r²SCAN+rVV10 gives Pm-3m TiRu(110) on F-43m CdS(110) (remark: this method failed a lab check: work of separation) a work of separation per unit area of 2.21 J/m².
r²SCAN+rVV10 predicts that the CaAg (010)/Bi2Se3 (0001) interface (remark: this method failed a lab check: work of separation) has a work of separation per unit area of 1.37 J/m².
r²SCAN+rVV10 predicts that the Na3Sb (10-10)/BeS (110) interface has a work of separation per unit area of 0.435 J/m², a minimum atom–atom distance between film and substrate of 2.61 Å and an interface dipole potential of -1.42 eV.
r²SCAN+rVV10 gives the Sn (100)/Li (110) interface, lattice match 2 a work of separation per unit area of 1.46 J/m², a minimum atom–atom distance between film and substrate of 2.79 Å and a contact potential of 0.818 eV.